formula & case & functional & result \\
\hline
Rh-Co-Pt compound RhCo$_3$Pt & film with its surfaces parallel to the (11$\bar{2}$0) planes, roughly 8 Å in thickness, outermost Rh sites occupied by Ni & r²SCAN & net magnetic moment μ 1.41 μ_B/atom \\
double perovskite Ca$_2$MgWO$_6$ & - & HSE06 & calculated smallest valence-to-conduction band gap at the same k-point 5.051 eV \\